| crystal | case | functional | remark | result |
|---|---|---|---|---|
| a free-standing (111) film of 5 cation layers cut from polar orthorhombic (Pca21) ZrO2 | polar axis c, with 2 H2O taken up on each face per 46 Å² cell | r²SCAN+rVV10 | not checked against measurements; it may have no barrier to the lower form; only metastable | cation interlayer relaxation Δd_1,2 vs. bulk (counted from the P+ surface) 2.0 %; cation interlayer relaxation Δd_2,3 vs. bulk (counted from the P+ surface) 0.9 %; cation interlayer relaxation Δd_3,4 vs. bulk (counted from the P+ surface) 0.8 %; cation interlayer relaxation Δd_4,5 vs. bulk (counted from the P+ surface) 0.8 % |
| freestanding HfO2 membrane with (112) faces and 8 cation layers, derived from the tetragonal P42/nmc polymorph | reference cell for hkl: 3.6 × 3.6 × 5.2 Å, O → NH substitutions per face: 3 per 36 Å² | r²SCAN+rVV10 | not checked against measurements | relative change in interlayer spacing from the bulk value for cation layers 1 and 2 (layer 1 at the surface, mean of the two faces) -14.4 %; relative change in interlayer spacing from the bulk value for cation layers 2 and 3 (layer 1 at the surface, mean of the two faces) 5.0 %; relative change in interlayer spacing from the bulk value for cation layers 3 and 4 (layer 1 at the surface, mean of the two faces) 1.3 %; relative change in interlayer spacing from the bulk value for cation layers 4 and 5 (layer 1 at the surface, mean of the two faces) -1.3 % |